## amorphous InGaZnO4 quenched at 270 K/ps, O atom (bonded to 3 In; 2.77 Å from the defect) at an O vacancy holding one H (charge +1; as H on metal; the missing O was bonded to 2 In, 1 Ga and 1 Zn; nearest metals Ga at 1.8 Å, In at 2.2 Å, In at 2.3 Å, Zn at 2.4 Å and In at 3.6 Å)
HSE06 on r²SCAN geometries results
remark: such values missed their lab check; a learned potential made the glass; the sign means little, as η is near 1
¹⁷O quadrupole coupling C_Q (eQV_zz/h): -4.39 MHz